compound & space group & theory & minimum first-shell distance around Ta [Å] & longest center-to-vertex distance in the Ta coordination polyhedron [Å] \\
\hline
TaNbN2 & Pm & GGA-PBE & 2.219 & 2.241 \\